First-principles data

Formula	Symmetry	Case	Method	Remark	Result
a-SiO2 (1 OH per 6 Si, Si36O75H6 supercell)	-	reaction Si-O + H2O → Si-OH + H-O of one molecule with one Si-O bond, lowest found in a search over such bonds	rev-vdW-DF2 on r²SCAN+rVV10 geometries	the same calculation in r2SCAN+rVV10 missed its lab check on reaction energies; the glass is a bond-switching model	energy of the product minus that of the free molecule plus the empty glass -0.77 eV
amorphous SiO2 with 4.1 Si-CH3 groups/nm²	-	reaction RuO4 → RuO4* (with its Ru=O added across a bond of the surface's Si, which opens), 1.45 nm² cell	rev-vdW-DF2//r²SCAN+rVV10	not checked against measurements; may include the release of crowding strain; one patch of a glass that a learned potential made; the slab may have a lower form	adsorbed-product state energy with respect to the isolated reactants 0.52 eV
clean (110)-oriented NiAl surface	-	surface Al atom (bonded to 6 Ni and 3 Al, and to O of the adsorbate; 0.2 Å above the adsorbate-free surface's top heavy atom) beside intact adsorbed MoOCl4, coverage 1.08 per nm²	r²SCAN ΔSCF on r²SCAN+rVV10 geometries	its lab check passed, but had no case like this; may be in another magnetic state; its calibration, in a metal, may not carry over; at best metastable, as a reacted form is lower	Al 2p3/2 core-level binding energy (CLBE, Fermi-level reference, aligned to one measured peak) 72.76 eV
SiO2/Si0.75Ge0.25(001) stack (unstrained substrate)	-	Si atom (bonded to 4 O at 1.59 to 1.61 Å; 6.1 Å into the amorphous SiO2 from the interface) in a stack	r²SCAN ΔSCF on HSE06 geometries	atoms' shifts narrowly missed their lab check; one small model of the interface; the alloy is an ordered stand-in; the frozen core made Si's shifts 12% too large in test molecules; includes this model's interface dipole	Si 2p core-electron binding energy shift (ΔCEBE), with the Si0.75Ge0.25 interior average set to zero 4.23 eV
diamond cubic silicon	-	C_Si-C_i pair, charge -1, spin 1/2, about C2v symmetry, nucleus: C with 1 C at 1.44 Å and 2 Si at 1.89 Å, part of the defect and with the most spin	HSE06 hybrid DFT	-	¹³C hyperfine tensor eigenvalue with the smallest absolute value 13.8 MHz; ¹³C hyperfine tensor eigenvalue with the second-largest absolute value 15.7 MHz; ¹³C hyperfine tensor eigenvalue with the largest absolute value 178 MHz; core-polarization contribution to the ¹³C isotropic hyperfine coupling constant -64.5 MHz
zinc-blende GaP	F-43m	O on P's site, with the pure elements as reservoirs	r²SCAN with HSE06 band edges	not checked against measurements	defect formation energy with EF halfway between the VBM and CBM -0.25 eV; favoured charge state with the Fermi energy at the middle of the band gap 1 e
MoH(NH2)Cp2 adsorbed on Mo/N-terminated β-Mo2N(001)	-	-	rev-vdW-DF2	some starts fell apart, so it may be short-lived	net Bader charge of the adsorbate -1.15 e; ΔWF on adsorption, 1.62 nm² per adsorbate -0.64 eV; highest unscaled harmonic adsorbate frequency ω_max 3429 cm-1
tetragonal hafnium silicate	I41/amd	point defect Vac_Hf, charge -3, spin 1/2, about Cs symmetry, nucleus: O with 1 Si at 1.63 Å and 2 Hf at 2.11 to 2.31 Å, 2.84 Å from the atom with the most spin, mean of 2 alike	r²SCAN on HSE06 geometries	this charge is never the stable one; in a test radical the isotropic part was over 25% off the all-electron value	Fermi contact hyperfine coupling a_iso of ¹⁷O -4.72 MHz; ¹⁷O anisotropic hfi parameter (A∥ − a)/2 -4.38 MHz
about 15 Å of melt-quenched TiN sandwiched between fcc Cu(111) contacts	-	the lowest in energy of 3 small samples, listed from the bottom up, close-packed rows parallel, the two leads twinned	RPBE	the same calculation in r2SCAN missed its lab check; a learned potential made the glass; the film is partly ordered	rigid W_sep at the weakest rigid cut 1.78 J/m2; relaxed W_sep, weakest rigid-cut plane 1.28 J/m2; rigid work of separation between the lower Cu and the TiN 1.78 J/m2; rigid W_sep between the TiN and the upper Cu 1.91 J/m2
hydroxyl-covered wurtzite-type ZnO(0001) bearing 5.6 bridge-bonded OH groups per square nanometer	-	surface Zn atom (bonded to 3 O, and to N of the adsorbate; 1.1 Å below the adsorbate-free surface's top heavy atom) beside the adsorbed product of the step O-H* + Hf(NMe2)4 → O-Hf(NMe2)3* + HNMe2, coverage 0.92 per nm²	HSE06 ΔSCF on r²SCAN+rVV10 geometries	its lab check passed, but had no case like this; the slab has an unscreened polarization field; the slab's own field lowers the top's lines by roughly 0.2 eV against the substrate's; its calibration, in a metal, may not carry over; the product may have lower forms	Zn 2p3/2 binding energy (referenced to the vacuum level of the adsorbate-free surface, calibrated to one measured line) 1024.28 eV
N-substituted m-phase ZrO2 (P21/c) with an anion-site N fraction of 3.12% and a compensating O-vacancy fraction of 1.56%	-	clamped to the polar phase's (001) plane at -2% biaxial strain, in its own lowest orientation, Zr32O61N2 cell	HSE06 on r²SCAN+rVV10 geometries	not checked against measurements	calculated VBM–CBM gap (counting any defect levels) 4.73 eV
wurtzite gallium nitride	P63mc	point defect La_Ga, neutral, 1e20 defects/cm³, averaged over directions	PBEsol (partly with r²SCAN force constants) + T-matrix and Boltzmann transport	the same calculation in r2SCAN missed its lab check; from a small supercell, whose images affect the defect strongly	κL reduction at 300 K 61 %; Δ(1/κ) at 300 K 7.0 m K/kW
the reaction Mo(C6H6)(CO)3* → Mo(C6H6)(CO)2* + CO* on Mo(110) precovered with 11.4 O per nm²	-	1.75 nm² cell	optB88-vdW//rev-vdW-DF2	the same calculation in rev-vdW-DF2 missed its lab check on clean surfaces' barriers; the layer has a lower arrangement that the search missed; the layer rearranges into a higher form than its reference, and a lower one may exist	transition-state energy relative to the gas-phase reactant -1.37 eV
amorphous InGaZnO4 with a low mass density of 4.75 g cm⁻³	-	Ga atom (neighbours O at 1.83, 1.84 and 1.84 Å; H at 1.60 Å; nearest metal Zn at 2.94 Å; 1.6 Å from the defect) at an O vacancy holding one H (charge -1; as H on metal; the missing O was bonded to 1 Ga and 3 Zn; nearest metals Ga at 1.7 Å, Zn at 1.8 Å, Zn at 2.1 Å, Ga at 3.7 Å and In at 3.7 Å)	r²SCAN ΔSCF	not checked against measurements; a learned potential made the glass; it may ionize in a larger cell; metals trap two of the electrons, and in HSE06 such forms are almost never as stable as charge +1; without the cell's charged background, about 0.2 eV higher per unit of positive charge	Ga 2p core-level shift (CLS) from the mean Ga binding energy in the pristine film 0.09 eV
4H-silicon carbide	-	C_Si-O_i pair, 4H polytype, charge 0, C1 symmetry, local vibrational mode: the 6th highest of 6, in a phonon gap	r2SCAN meta-GGA	its lab check passed, but had no case like this	harmonic wavenumber 658 cm-1; harmonic vibrational wavenumber after ¹²C → ¹³C isotopic substitution of the defect's C 656 cm-1
rocksalt MgO with 2 Mg replaced by Ca in a supercell of 16 formula units	-	one quasi-random cell, stress-free, space group Fmmm, pseudocubic axes a ≤ b ≤ c, single domain at 0 K and fixed strain	DFT-LDA	not checked against measurements; r2SCAN+rVV10 misses the rise in permittivity seen in real (Be,Mg)O films	relative permittivity εr in the c direction from the D–E chord between ±1 MV/cm 11.4; electric-field-induced polarisation in the c direction at 1 MV/cm 0.92 μC cm⁻²; stored energy density at 1 MV/cm along the c axis 0.46 J/cm³
hydroxylated α-Al2O3(0001) surface with 15.3 bridging OH groups per nm²	-	band of the O-H stretch of weakly hydrogen-bonded OH bonded to two Al and Hf (2 modes per cell) at the reacting site after the step O-H* + O-HfCl3* → (O)2HfCl2* + HCl (earlier: HfCl4 binds at O-H and loses Cl as HCl), 1.4 nm² cell	r²SCAN+rVV10	such values missed their lab check in r2SCAN+rVV10; the product may have lower forms; rough for a hydrogen-bonded group	anharmonic wavenumber estimated from a Morse potential 3478 cm-1
the reaction CH3C(O)2CHC(CH)O* + O* → CH3C(O)2CHC(C)O* + OH* on Ru(10-11)	-	-	rev-vdW-DF2	not checked against measurements	ΔE of reaction with adsorbates at infinite separation 0.07 eV
the gas-phase dissociation WSCl4 → WCl4 + S	-	-	PBE0-D3(BJ)//ωB97X-D3(BJ)	not checked against measurements	bond cleavage energy at 0 K 4.00 eV
Hf0.5Zr0.5O2:Ti (12.5 cat%) in the monoclinic P21/c phase	-	clamped to the polar phase's (111) plane at 0% biaxial strain, in its own lowest orientation, one quasi-random Hf14Zr14Ti4O64 cell	DFT-LDA	not checked against measurements	average low-frequency dielectric constant at constant strain 27.9; clamped out-of-plane static permittivity, long axis ≈55° and twofold axis ≈55° from the film normal, normal within its acute angle 25.5; direction-averaged optical permittivity 5.37; smallest principal component of the clamped static dielectric tensor 17.8; second-largest principal static permittivity at constant strain 27.7; largest principal static εr at constant strain 38.3
In-Ga-O in the amorphous phase (In:Ga at. ratio 1:5)	-	Ga atom (bonded to 4 O at 1.85 to 1.89 Å) (the lower in coupling of 2 such), defect-free, quenched sample 2	r²SCAN with semicore states	such values missed their lab check; a learned potential made the glass	⁷¹Ga quadrupolar coupling constant C_Q 12.9 MHz
Si27C18O45H54 model of organosilicate glass (SiCOH) with a methyl-to-silicon ratio of 2:3	-	one NH3 molecule, at one cell's bottleneck, centred 1.9 Å from the nearest atom of the undisturbed glass, closest contact H to H 2.11 Å, at the transition state	r²SCAN+rVV10	the glass is a bond-switching model; what the saddle joins is unconfirmed; the barrier is only a lower bound for its path; a lower path may be missing	harmonic vibrational frequency of the guest's 7th highest mode with the glass atoms frozen 370 cm-1; harmonic vibrational frequency of the guest's 8th highest mode with the glass atoms frozen 290 cm-1; harmonic vibrational frequency of the guest's 9th highest mode with the glass atoms frozen 250 cm-1; harmonic vibrational frequency of the guest's 10th highest mode with the glass atoms frozen 170 cm-1; harmonic vibrational frequency of the guest's 11th highest mode with the glass atoms frozen 150 cm-1
cubic ruthenium aluminide	Pm-3m	free-standing (110) slab, 1.05 nm thick,, 5 atomic layers, with 7.9 F atoms/nm² adsorbed in an ordered layer on the top face, 300 K, current along [001]	r2SCAN meta-GGA	not checked against measurements; magnetic here, unlike the bulk, perhaps spuriously; functionals differ widely on its moments	width-normalised Sharvin conductance GSh/W 14.4 G₀/nm; ballistic conductance per unit area 1.06 ×10¹⁵ S/m²; ballistic G/A as a fraction of the bulk value 0.837; fraction of bulk conductivity at the same constant scattering time 0.645; relative contribution of the majority spin channel to the total ballistic conductance 46 %; ballistic conductance normalised by that of the bare film for the same transport direction 0.943
Mo in place of one Si atom in the top plane of the Ni/Si-terminated NiSi(111) surface	-	axes b < a < c	rev-vdW-DF2	this method missed its lab check on pure metals; run without spin, though it may be magnetic; a whole plane shifted sideways, so it may depend on the slab's size; metastable, as a structure with a displaced host atom lies lower	Mo-for-Si substitution energy vs. solid molybdenum and silicon 2.33 eV; segregation energy ΔE_seg referenced to a like site 4.9 Å beneath the surface (negative values favour this site) -0.34 eV
polar orthorhombic Hf0.5Zr0.5O2 (space group 29) with cation-site Bi at 12.5% and compensating O vacancies on 3.12% of the O sublattice	-	stress-free, one quasi-random Hf14Zr14Bi4O62 cell, single domain, axis 1 the long one and 3 along the polarization as counted from fluorite	GGA-PBEsol	not checked against measurements	second-order elastic constant C44 74 GPa; second-order elastic constant C55 41 GPa; second-order elastic constant C66 93 GPa
bilayer of α-In2Se3 (fourfold side down) on α-In2Se3 (fourfold side up) midway between AcBbA BcCaB and AcBbA CaAbC stacking	-	sites lettered from the bottom, anions in capitals, in an applied vertical field D/ε0, positive upward, atoms held fixed	r²SCAN+rVV10	not checked against measurements	energy relative to AcBbA BcCaB stacking at -2 V/nm 19.87 meV per unit cell; energy relative to AcBbA BcCaB stacking at -1 V/nm 19.92 meV per unit cell; energy relative to AcBbA BcCaB stacking at -0.4 V/nm 19.93 meV per unit cell; energy relative to AcBbA BcCaB stacking at 0 V/nm 19.93 meV per unit cell; energy relative to AcBbA BcCaB stacking at 0.4 V/nm 19.92 meV per unit cell; energy relative to AcBbA BcCaB stacking at 1 V/nm 19.91 meV per unit cell
gaseous HfOCl2⁺	-	doublet, cation of: dichlorooxohafnium	ωB97X-D3(BJ)	-	Hirshfeld atomic charge of Hf 1.17 e; Hirshfeld atomic charge of O -0.14 e; q_Hirshfeld per Cl atom -0.02 e; Hirshfeld atomic spin population of hafnium 0.03; Hirshfeld atomic spin population of oxygen 0.91; Hirshfeld spin on each Cl 0.03
Sc-doped wurtzite GaN with Sc on 16.7% of cation sites	-	(0001) film at -1% biaxial strain, one quasi-random Ga40Sc8N48 cell, uniform polarization reversal through the layered hexagonal structure	GGA-PBEsol	-	half of the polarisation reversal 2P_s along the c-axis 130.5 μC cm⁻²
the aqueous cleavage of the Si-N bond of Si(NH2)F2-N(SiH3)2 (a cluster model of silicon nitride) by F⁻	-	3 further explicit waters, etchant at 1 mol/L, associative path	ωB97M-V/C-PCM//B3LYP-D4	this method missed its lab check	TS4 free energy referenced to the infinitely separated reactants (Si–N bond rupture and H transfer, 25 °C) 28.4 kJ/mol; relative Gibbs energy of the post-reaction complex (25 °C, separated reactants as zero) -33.3 kJ/mol
gaseous InMe2(hfac)	-	name: (hexafluoroacetylacetonato)dimethylindium	binary-encounter-Bethe (BEB) theory on Hartree-Fock orbitals with an ωB97M-V threshold	not checked against measurements	total cross section for ionization by electron impact at 70 eV 22.9 Å²; total cross section for ionization by electron impact at 100 eV 24.0 Å²; total cross section for ionization by electron impact at 200 eV 21.2 Å²; total cross section for ionization by electron impact at 500 eV 13.6 Å²; total cross section for ionization by electron impact at 1000 eV 8.60 Å²
amorphous Si3N4 with 4.3 NH2 and 4.3 NH per nm²	-	tris(cyclopentadienyl)lanthanum adsorbed, 1.16 nm² cell	ωB97M-V//r²SCAN+rVV10	not checked against measurements; one patch of a glass that a learned potential made; the slab has a lower form	adsorption energy of the intact molecule, negative when bound -1.69 eV
a-SiN:H with 20 at.% H (Si44N62H26 model)	-	reaction Si-H + HBr → Si-Br + H2 of one molecule with one Si-H bond, at one 1.48 Å bond picked as typical, with the attacked Si bonded to 2 H and 2 N, and the leaving H to 1 Si	PBE0-D3(BJ) on r²SCAN+rVV10 geometries	the glass is a bond-switching model	calculated zone-center band gap of the bare supercell before adding the molecule 5.71 eV; calculated zone-center band gap of the supercell with the intact molecule next to the reaction site 5.45 eV; calculated gamma-point energy gap of the simulation cell at the TS geometry 5.23 eV; calculated Γ-point band gap of the product supercell 5.39 eV